Computed values

TaGeAs (Pnma) | DFT (r2SCAN) | density 10.72 g/cm³ | energy above competing phases 79 meV/atom | cohesive energy 5.25 eV/atom | states at Fermi level 0.14 per eV per atom
Sr12Be17O29 (F-43m) | DFT (r2SCAN) | density 3.59 g/cm³ | energy above competing phases 6 meV/atom | cohesive energy 5.87 eV/atom
Y8Ir3Pd21 (Fm-3m) | DFT (r2SCAN) | density 10.70 g/cm³ | energy above competing phases 60 meV/atom | cohesive energy 5.18 eV/atom | states at Fermi level 0.51 per eV per atom
Nb6Sn3C4 (P-31m) | r2SCAN+rVV10 | density 8.14 g/cm³ | energy above competing phases 38 meV/atom | cohesive energy 6.81 eV/atom | states at Fermi level 0.33 per eV per atom
NaPt8 (P-3m1) | DFT (r2SCAN) | density 19.12 g/cm³ | energy above competing phases 53 meV/atom | cohesive energy 5.26 eV/atom | states at Fermi level 1.29 per eV per atom
CaPbV2O8 (C2) | r2SCAN+U | density 4.97 g/cm³
BeGaAl2GeN5 (Cmc21) | DFT (r2SCAN) | density 4.50 g/cm³ | energy above competing phases 39 meV/atom | cohesive energy 5.21 eV/atom
Tl2Te (P63/mmc) | r2SCAN+rVV10 | density 8.39 g/cm³ | energy above competing phases 37 meV/atom | cohesive energy 2.71 eV/atom | states at Fermi level 0.05 per eV per atom [experiment: Tl2Te (C2/c): cohesive energy = 2.22 eV per atom (heats of formation)]
GeS (P21/m) | r2SCAN+rVV10 | density 4.17 g/cm³ | energy above competing phases 36 meV/atom | cohesive energy 3.83 eV/atom [experiment: GeS (Pnma): cohesive energy = 715 kJ/mol, or 3.71 eV per atom (heats of formation); GeS (amorphous): density = 3.31 g/cm³ (red-brown form, specific gravity)]
GaSiAs (Imm2) | DFT (r2SCAN) | density 4.38 g/cm³ | cohesive energy 3.74 eV/atom
TiTe2 (P-3c1) | r2SCAN+rVV10 | density 5.79 g/cm³ | energy above competing phases 23 meV/atom | cohesive energy 4.12 eV/atom | states at Fermi level 0.44 per eV per atom [experiment: TiTe2 (CdI2 type, P-3m1): density = 6.26 g/cm³ (X-ray diffraction); TiTe2 (P-3m1): cohesive energy = 3.84 eV per atom (heats of formation)]
Y2Zr5O13 (P-1) | DFT (r2SCAN) | density 5.78 g/cm³ | energy above competing phases 16 meV/atom | cohesive energy 7.47 eV/atom
Sr2HgTe2 (P4/nmm) | r2SCAN+rVV10 | density 6.00 g/cm³ | cohesive energy 3.46 eV/atom
Hf2MnIr (Amm2) | DFT (r2SCAN) | density 14.01 g/cm³ | energy above competing phases 148 meV/atom | cohesive energy 6.26 eV/atom | states at Fermi level 0.80 per eV per atom
LiNi2Si (Fm-3m) | DFT (r2SCAN) | density 6.13 g/cm³ | cohesive energy 4.37 eV/atom | states at Fermi level 0.541 per eV per atom
K5Bi4SbS10 (R-3m) | r2SCAN+rVV10 | density 4.61 g/cm³ | cohesive energy 3.34 eV/atom